* Hf2Hg (I4/mmm): r²SCAN ratio of the second-greatest to the greatest of the three principal plasma energies 1, share of sunlight that a flat surface absorbs 49 %, transmittance of daylight through a film 10 nm thick 22 %, plasmonic quality −ε1/ε2 at 350 nm 0.15, reflectance at 350 nm 52 %, contrast of the reflectance between polarisations at 350 nm 5 points
* Hf₂Zn (#139): r2SCAN+rVV10 ratio of the second-greatest to the greatest of the three principal plasma energies 1, share of sunlight that a flat surface absorbs 47 %, transmittance of daylight through a film 10 nm thick 20 %, plasmonic quality −ε1/ε2 at 633 nm 0.00, reflectance at 633 nm 50 %, contrast of the reflectance between polarisations at 633 nm 3 points